We ran r2SCAN+U+rVV10 on Co5MnO12 (C2/m) and found that its ratio of bulk modulus to shear modulus is 1.73, its longitudinal speed of sound is 5.30 km/s, its transverse acoustic velocity is 3.03 km/s, its mean sound velocity v_m is 3.36 km/s, its Debye temp. is 465 K and its minimum lattice contribution to the thermal conductivity is 1.4 W/(m K).

When BaSrInWO6 (C2/c) is calculated with r2SCAN+U, the ratio of bulk modulus to shear modulus is 2.37, the longitudinal speed of sound is 5.76 km/s, the transverse acoustic velocity is 3.00 km/s, the mean sound velocity v_m is 3.35 km/s, the Debye temp. is 416 K and the minimum lattice contribution to the thermal conductivity is 1.1 W/(m K).

We ran r2SCAN on Hf4Fe7Si6 (Im-3m) (remark: metallic, and in good metals electrons carry most of the heat) and found that its ratio of bulk modulus to shear modulus is 1.66, its longitudinal speed of sound is 5.75 km/s, its transverse acoustic velocity is 3.32 km/s, its mean sound velocity v_m is 3.69 km/s, its Debye temp. is 461 K and its minimum lattice contribution to the thermal conductivity is 1.2 W/(m K).

We ran r2SCAN on Y2RuCuC (P4/mmm) (remark: metallic, and in good metals electrons carry most of the heat) and found that its ratio of bulk modulus to shear modulus is 1.99, its longitudinal speed of sound is 5.59 km/s, its transverse acoustic velocity is 3.07 km/s, its mean sound velocity v_m is 3.42 km/s, its Debye temp. is 384 K and its minimum lattice contribution to the thermal conductivity is 0.93 W/(m K).

When MgNi2As2 (C2/m) is calculated with r2SCAN (remark: metallic, and in good metals electrons carry most of the heat), the ratio of bulk modulus to shear modulus is 3.22, the longitudinal speed of sound is 4.94 km/s, the transverse acoustic velocity is 2.32 km/s, the mean sound velocity v_m is 2.61 km/s, the Debye temp. is 312 K and the minimum lattice contribution to the thermal conductivity is 0.86 W/(m K).

When triclinic C28H20Fe2N4O20Sr (P-1) is calculated with r2SCAN+rVV10, the ratio of bulk modulus to shear modulus is 2.70, the longitudinal speed of sound is 4.28 km/s, the transverse acoustic velocity is 2.13 km/s, the mean sound velocity v_m is 2.39 km/s, the Debye temp. is 328 K and the minimum lattice contribution to the thermal conductivity is 1.0 W/(m K).

When triclinic SnH6C2OSF2 (P-1) is calculated with r2SCAN+rVV10, the ratio of bulk modulus to shear modulus is 1.66, the longitudinal speed of sound is 2.95 km/s, the transverse acoustic velocity is 1.70 km/s, the mean sound velocity v_m is 1.89 km/s, the Debye temp. is 250 K and the minimum lattice contribution to the thermal conductivity is 0.70 W/(m K).

When orthorhombic titanium palladium carbide (Ti6PdC4) (Cmcm) is calculated with r2SCAN (remark: metallic, and in good metals electrons carry most of the heat), the ratio of bulk modulus to shear modulus is 1.67, the longitudinal speed of sound is 8.16 km/s, the transverse acoustic velocity is 4.71 km/s, the mean sound velocity v_m is 5.23 km/s, the Debye temp. is 680 K and the minimum lattice contribution to the thermal conductivity is 1.9 W/(m K).

When tetragonal ordered CaRuSn0.5Si0.5 (P4mm) is calculated with r2SCAN (remark: metallic, and in good metals electrons carry most of the heat), the ratio of bulk modulus to shear modulus is 1.60, the longitudinal speed of sound is 4.64 km/s, the transverse acoustic velocity is 2.71 km/s, the mean sound velocity v_m is 3.01 km/s, the Debye temp. is 320 K and the minimum lattice contribution to the thermal conductivity is 0.71 W/(m K).

We ran r2SCAN on tetragonal La4PdZn3 intermetallic (P4/mmm) (remark: metallic, and in good metals electrons carry most of the heat) and found that its ratio of bulk modulus to shear modulus is 2.72, its longitudinal speed of sound is 3.44 km/s, its transverse acoustic velocity is 1.71 km/s, its mean sound velocity v_m is 1.92 km/s, its Debye temp. is 193 K and its minimum lattice contribution to the thermal conductivity is 0.43 W/(m K).

When monoclinic Ca3Pt3Ga8 intermetallic (C2/m) is calculated with r2SCAN (remark: metallic, and in good metals electrons carry most of the heat), the ratio of bulk modulus to shear modulus is 2.48, the longitudinal speed of sound is 4.14 km/s, the transverse acoustic velocity is 2.12 km/s, the mean sound velocity v_m is 2.38 km/s, the Debye temp. is 268 K and the minimum lattice contribution to the thermal conductivity is 0.67 W/(m K).

When Ca2Fe2O5 (Pbam) is calculated with r2SCAN+U, the ratio of bulk modulus to shear modulus is 2.65, the longitudinal speed of sound is 6.78 km/s, the transverse acoustic velocity is 3.40 km/s, the mean sound velocity v_m is 3.81 km/s, the Debye temp. is 497 K and the minimum lattice contribution to the thermal conductivity is 1.4 W/(m K).